Simulation summary

Within ωB97M-V//ωB97X-D3(BJ), gaseous WCpH⁻ (doublet, anion of: (cyclopentadienyl)hydridotungsten) is found to have an electronic energy of the quartet relative to the doublet of 0.28 eV.
Within ωB97M-V//ωB97X-D3(BJ), gaseous Ru(OMe)3 (name: trimethoxoruthenium) is found to have an electronic energy of the quartet relative to the doublet of 0.51 eV.
Within B2GP-PLYP-D3(BJ)//ωB97X-D3(BJ), gaseous Ru(acac) (name: (acetylacetonato)ruthenium) (remark: a ground state's spin is unsure) is found to have an electronic energy of the quartet relative to the doublet of 0.08 eV.
Within B2GP-PLYP-D3(BJ)//ωB97X-D3(BJ), gaseous Co(CO)(NO)⁺ (doublet, cation of: carbonyl(nitrosyl)cobalt) is found to have an electronic energy of the quartet relative to the doublet of 0.09 eV.